First-principles data

We ran r2SCAN meta-GGA on the Co_{In} defect in ordered In₀.₂₅Al₀.₇₅As (space group P4̄3m, No. 215) (alloy with an ordered atomic arrangement) (remark: this charge state isn't settled) and found that its Bader charge of the Co atom in charge state 0 is 0.51 e.

When the Co_{Pb} defect in B1 lead sulphide is calculated with r2SCAN+rVV10, the Bader charge of the Co atom in charge state 0 is 0.96 e and the Bader charge of the Co atom in charge state -1 is 0.62 e.